compound; case; method; remark; E_th (thermochemical, 0 K) [eV]
Mo(OH)2⁻ formation by electron attachment to gas-phase MoO(OH)2 with loss of a neutral oxygen atom; -; B2GP-PLYP-D3(BJ)//ωB97X-D3(BJ); "not checked against measurements; a ground state's spin is unsure; spin-contaminated"; 6.18
gas-phase dissociative ionization e⁻ + Mo(dmae)2 → Mo(dmae)⁺ + dmae + 2 e⁻; dmae: 2-dimethylaminoethoxo; r2SCAN-D4//ωB97X-D3(BJ); "not checked against measurements; a ground state's spin is unsure"; 10.02
H⁻ + Ca channel in DEA to gaseous CaH; -; CCSD(T)//ωB97X-D3(BJ); not checked against measurements; 0.92
Hf(CF3)Cl2⁻ formation by electron attachment to gas-phase Hf(CF3)Cl3 with loss of a neutral chlorine atom; -; PBE0-D3(BJ)//ωB97X-D3(BJ); not checked against measurements; 3.84
the gas-phase ion-pair formation e⁻ + SbMe → Sb⁺ + CH3⁻ + e⁻; -; r2SCAN-D4//ωB97X-D3(BJ); "not checked against measurements; an atom's spin-orbit lowering may be too small"; 10.99
the gas-phase dissociative ionization e⁻ + Ni(CO)3(CNMe) → Ni(CO)3 + CNMe⁺ + 2 e⁻; CNMe: methyl isocyanide; PBE0-D3(BJ)//ωB97X-D3(BJ); not checked against measurements; 12.45
gas-phase ion-pair formation e⁻ + GeMe(NMe2) → GeMe⁺ + NMe2⁻ + e⁻; -; B2GP-PLYP-D3(BJ)//ωB97X-D3(BJ); not checked against measurements; 9.85
gas-phase dissociative electron attachment e⁻ + AlMe2(acac) → AlMe(acac)⁻ + CH3; acac: acetylacetonato; ωB97M-V//ωB97X-D3(BJ); "not checked against measurements; a ground state's spin is unsure"; 3.15
gas-phase dissociative electron attachment e⁻ + CuH(dmap) → CuH + dmap⁻; dmap: 1-dimethylamino-2-propoxo; B2GP-PLYP-D3(BJ)//ωB97X-D3(BJ); not checked against measurements; 0.43
S⁻ formation via the gas-phase ion-pair process LaS + e → S⁻ + La⁺ + e; -; r2SCAN-D4//ωB97X-D3(BJ); "not checked against measurements; an atom's spin-orbit lowering may be too small"; 9.11
gas-phase dissociative ionization e⁻ + SnH3(NHMe) → SnH3⁺ + NHMe + 2 e⁻; -; PBE0-D3(BJ)//ωB97X-D3(BJ); not checked against measurements; 10.30
the gas-phase dissociative electron attachment e⁻ + WOF → WF⁻ + O; -; CCSD(T)//ωB97X-D3(BJ); not checked against measurements; 6.45
S⁺ + Cl + 2e⁻ channel of gas-phase SCl electron ionization; -; r2SCAN-D4//ωB97X-D3(BJ); not checked against measurements; 13.45
reaction MoFCl4(g) + e⁻ → MoFCl3(g) + Cl⁻(g); -; r2SCAN-D4//ωB97X-D3(BJ); not checked against measurements; -1.20
reaction GeCl3I(g) + e⁻ → GeCl2I⁺(g) + Cl(g) + 2e⁻; -; CCSD(T)//ωB97X-D3(BJ); not checked against measurements; 11.79
gas-phase dissociative electron attachment e⁻ + CoCp(NH3) → Co(NH3) + Cp⁻; -; r2SCAN-D4//ωB97X-D3(BJ); "not checked against measurements; a ground state's spin is unsure"; 1.84